First-principles data

HF-covered tetragonal SrTiO3(001), TiO2-terminated, at 5.0 HF per nm², starting from the bare surface, 1.21 nm^2 surface supercell; r2SCAN+rVV10 (remark: a rebuilt layer, which a real surface needn't reach); vacuum level offset between the modified and unmodified surfaces (modified minus unmodified), referenced to the bulk-like region of the slab: 0.38 eV